{"formula": "rutile SnO2", "sg": "P42/mnm, #136", "case": "Cr at the Sn position (Cr_Sn), charge 0, spin 1, about D2h symmetry, nucleus: Sn with 6 O at 2.05 to 2.11 Å, 3.68 Å from the atom with the most spin, mean of 4 alike", "xc": "r2SCAN on HSE06 geometries", "remark": "the isotropic part lacks core polarization", "isotropic ¹¹⁹Sn hyperfine coupling constant A_iso [MHz]": -44.1, "anisotropic ¹¹⁹Sn hyperfine coupling constant b (A∥ = a + 2b) [MHz]": -2.12}